r2SCAN+rVV10 predicts that the (11-20) surface of LiBeP (space group P63mc) has a γ_surf of 0.87 J/m2.
DFT-r2SCAN predicts that Au3GdO6 (1 0 0) (space group C2/c) (remark: may be polar) has a γ_surf of 1.21 J/m2.
DFT-r2SCAN gives the (114) surface of Mo4TcGeB2 (space group I4/mcm) a γ_surf of 2.59 J/m2.
r2SCAN+rVV10 gives Cu3K2Se3 (0 4 1) (space group Cmcm) (remark: perhaps lowered by a distortion) a γ_surf of 0.32 J/m2.